Calculations on the point defect Cl_Co in CoSi2 (Fm-3m) with r²SCAN yield a point-defect relaxation volume from a 192-site supercell calculation of 15.9 Å³, a nearest defect atom–Si distance of 2.62 Å and a Bader charge of the Cl defect atom of -0.87 e.